Task: estimate the GGA-PBEsol result for a sheet of VSnSe4.
Answer: work function 5.42 eV